Cu2Al2TeSe3 (C2), (001) surface, ending in Cu over Te, from the bulk band edges
functional: HSE06
electron affinity: 3.52 eV

LiZr2(AsO4)3 (R-3c), (01-12) surface, ending in half a plane of Li over O, from the bulk band edges
functional: HSE06
electron affinity: 3.43 eV

(010)-oriented clinopyroxene MnCaSi2O6 surface, terminated by 2 O over Ca, from the bulk band edges
functional: HSE06
electron affinity: 1.72 eV

(20-1)-oriented Ga2Ca3Ge4O14 surface (C2), terminated by O over Ca and O, from the bulk band edges
functional: HSE06
electron affinity: 2.33 eV

bismuth scandium sulfide Bi3ScS6 (R-3), (21-34) face, terminated by Bi2S3 over S, from the bulk band edges
functional: r2SCAN+rVV10
electron affinity: 3.75 eV